First-principles data

antiperovskite CLa<sub>3</sub>Pb (r²SCAN geometry) was studied in r2SCAN meta-GGA, where its mean Fermi velocity equals 4.42 ×10⁵ m/s.
The reaction Si-O + H2O → Si-OH + H-O of one molecule with one Si-O bond in amorphous SiO2 with one OH group to six Si (modelled as Si36O75H6) (at one 1.64 Å bond picked for a low transition state, with the attacked Si bonded to 4 O, and the leaving O to 2 Si at an angle of 120° to the bond) was studied in rev-vdW-DF2 on r2SCAN+rVV10 geometries (remark: barely checked against measurements; the glass is a bond-switching model; probably about 0.2 eV too low, to judge by coupled cluster on molecules), where its transition-state energy (relative to the free gas and the empty glass) equals 0.42 eV and its activation barrier (from the molecule's lowest state beside the bond) equals 0.92 eV.
Within transition-state theory with Eckart tunneling on PBE0-D3(BJ)//ωB97X-D3(BJ), the gas-phase addition MoOCl4 + H2O → Mo(OH)2Cl4 (remark: not checked against measurements; may be far slower at low pressure) is found to have a log10 of the rate constant in cm³ molecule⁻¹ s⁻¹ (100 °C, high-pressure limit) of -28.6, a log10 of the rate constant in cm³ molecule⁻¹ s⁻¹ (200 °C, high-pressure limit) of -25.5, a log10 of the rate constant in cm³ molecule⁻¹ s⁻¹ (300 °C, high-pressure limit) of -23.4 and a log10 of the rate constant in cm³ molecule⁻¹ s⁻¹ (400 °C, high-pressure limit) of -21.8.
Mo(110) slab, initially bare, with Br surface coverage of 14.3 atoms per square nanometre (0.84 nm^2 surface supercell) was studied in r2SCAN+rVV10 (remark: a rebuilt layer, which a real surface needn't reach; from a provisional projection), where its mean ICOHP of the intact back bonds to Mo before the modification (surface Mo bonded to 2 Br of the added atoms) equals -2.27 eV and its mean ICOHP of the intact back bonds to Mo after the modification (surface Mo bonded to 2 Br of the added atoms) equals -2.11 eV.
Within transition-state theory on ωB97M-V//r2SCAN+rVV10, the reaction N-H* + Ge2H6 → N-GeH2(GeH3)* + H2 on amorphous Si3N4 with 4.3 NH2 and 4.3 NH per nm² (1.16 nm² cell, gas at 10 Pa) (remark: r2SCAN+rVV10 missed its lab check on sticking probabilities; its edge-sharing tetrahedra may be unusually reactive; one patch of a glass that a learned potential made; the slab has a lower form; with estimated vibrations) is found to have a log10 of the net rate per site in s⁻¹, ignoring competing reactions (150 °C) of -16.9, a log10 of the net rate per site in s⁻¹, ignoring competing reactions (250 °C) of -13.5, a log10 of the net rate per site in s⁻¹, ignoring competing reactions (350 °C) of -11.2 and a log10 of the net rate per site in s⁻¹, ignoring competing reactions (450 °C) of -9.5.
Within rev-vdW-DF2, the reaction SiClOC(CH3)(CHC(CH3)(O))* → acac* + SiCl* on Ni/Si-terminated NiSi(010) (axes b < a < c) (acac: acetylacetonate) (remark: not checked against measurements) is found to have a reaction energy (each species adsorbed separately) of -0.24 eV.
One impact of a neutral 14.3 eV Xe atom on bare Pt(111) slab (projectile launched 45° from the normal, aimed to miss one top-layer platinum atom by 1.53 Å and another by 1.54 Å, 0 K substrate, depths taken from the highest host atom, negative above it) was studied in r2SCAN molecular dynamics (remark: one trajectory, not a mean), where its kinetic energy of the projectile (at 86.7 fs) equals 8.76 eV, its kinetic energy of the projectile (at 90.3 fs) equals 8.28 eV, its kinetic energy of the projectile (at 128.8 fs) equals 7.59 eV, its kinetic energy of the projectile (at 184.9 fs) equals 8.58 eV, its kinetic energy of the projectile (at 239.8 fs) equals 8.57 eV and its kinetic energy of the projectile (at 276.5 fs) equals 8.52 eV.
An O atom (bonded to 2 In and 2 Zn; 3.77 Å from the defect) at an O vacancy holding two H (charge +2; as one H on metal and a hydroxyl; the missing O was bonded to 2 In and 2 Zn; nearest metals Zn at 1.9 Å, Zn at 2.0 Å, In at 2.3 Å, In at 2.7 Å and Ga at 3.5 Å) in low-density a-InGaZnO<sub>4</sub> (ρ = 5.24 g/cm³) was studied in HSE06 on r2SCAN geometries (remark: such values missed their lab check; a learned potential made the glass), where its quadrupole coupling C_Q of ¹⁷O equals 4.76 MHz.
Within r2SCAN meta-GGA, interstitial H (charge 0; as H on metal; nearest metals Zn at 1.9 Å, In at 2.0 Å, Ga at 2.6 Å, In at 2.9 Å and Zn at 3.0 Å) in amorphous In-Ga-Zn oxide (In:Ga:Zn = 3:1:2) (remark: not checked against measurements; a learned potential made the glass; the structure isn't a minimum in HSE06; this form is never the stable one in HSE06) is found to have a standard deviation of the whole ESR pattern from In, Ga and H hyperfine splittings of 28.2 mT, a standard deviation of the whole ESR pattern from In, Ga and H hyperfine splittings (without the nucleus that adds most) of 13.9 mT and a participation ratio of the spin (as a share of a cell of about 170 atoms) of 0.064.
Within r2SCAN meta-GGA, a neutral Al vacancy in Al3Sc (space group Pm-3m) (removed Al referred to the pure element) (remark: not checked against measurements) is found to have a formation energy of 1.53 eV.
the reaction Ru(OH)* → Ru* + OH* on Ru(0001) was studied in harmonic transition-state theory on RPBE//rev-vdW-DF2, where its log10 of the forward rate constant in s⁻¹ (200 °C) equals 1.3, its log10 of the forward rate constant in s⁻¹ (300 °C) equals 3.2, its log10 of the forward rate constant in s⁻¹ (400 °C) equals 4.5 and its log10 of the backward rate constant in s⁻¹ (300 °C, per site at unit coverages) equals 10.1.
polar Pca2₁ HfO<sub>2</sub> with cation-site fractions of 6.25% Lu and 6.25% Ta (0 GPa, one Hf<sub>28</sub>Lu<sub>2</sub>Ta<sub>2</sub>O<sub>64</sub> quasirandom supercell, spatially uniform +P to −P switching, cross-plane oxygen motion through Pbcm) was studied in DFT-LDA (remark: the same calculation in r2SCAN+rVV10 missed its lab check; real films switch at far lower fields), where its intrinsic coercive field from the path's steepest slope (forward) equals 18.6 MV/cm and its intrinsic coercive field from the path's steepest slope (backward) equals 18.8 MV/cm.